[r2SCAN] MgTe₄Zn₃ (Pm) (remark: without LO-TO splitting): highest zone-center phonon frequency = 270 cm-1
[PBEsol] Ta3Mo5 (Cmmm) (remark: without LO-TO splitting): highest zone-center phonon frequency = 250 cm-1
[PET-OMat-S (machine-learned potential)] Ba₂HfO₆Pt (Fm3̄m) (remark: without LO-TO splitting): highest zone-center phonon frequency = 748 cm-1
[PET-OMat-S (machine-learned potential)] PdZr (P4/nmm), on the lattice of TaPd (remark: without LO-TO splitting): highest zone-center phonon frequency = 218 cm-1
[r2SCAN] BNiPt₂Y (P4/mmm) (remark: without LO-TO splitting): highest zone-center phonon frequency = 495 cm-1
[MACE-MPA-0 (machine-learned potential)] GaIn₃Sb₄ (I4̄2m) (remark: without LO-TO splitting): highest zone-center phonon frequency = 194 cm-1
[r2SCAN] BiK₂Na (P6₃/mmc) (remark: without LO-TO splitting): highest zone-center phonon frequency = 148 cm-1
[PET-OMat-S+D3(BJ) (machine-learned potential)] In5PAs3Sb (R3m) (remark: without LO-TO splitting): highest zone-center phonon frequency = 302 cm-1
[LDA] KNa₂P (Fm3̄m) (remark: without LO-TO splitting): highest zone-center phonon frequency = 175 cm-1
[PET-OMat-S (machine-learned potential)] AlLaMgMn₂ (I4̄m2) (remark: doubtful: it relaxed to a cell whose proportions differ from the given one's by over 8%; without LO-TO splitting): highest zone-center phonon frequency = 276 cm-1
[PBEsol] C₃MoNTi₃ (Amm2) (remark: without LO-TO splitting): highest zone-center phonon frequency = 739 cm-1
[r2SCAN+rVV10] F₆GaNaSn (P3) (remark: without LO-TO splitting): highest zone-center phonon frequency = 532 cm-1
[LDA] Pb₂SSnTe₂ (P3m1) (remark: without LO-TO splitting): highest zone-center phonon frequency = 180 cm-1
[MACE-MPA-0 (machine-learned potential)] Cd₂HgMgTe₄ (Pmm2) (remark: without LO-TO splitting): highest zone-center phonon frequency = 225 cm-1
[rVV10] W3MoSe8 (P-6m2), on the lattice of W3MoS8 (remark: without LO-TO splitting): highest zone-center phonon frequency = 351 cm-1
[HSE06] cubic perovskite CaNbO₃ (Pm3̄m) (remark: without LO-TO splitting): highest zone-center phonon frequency = 659 cm-1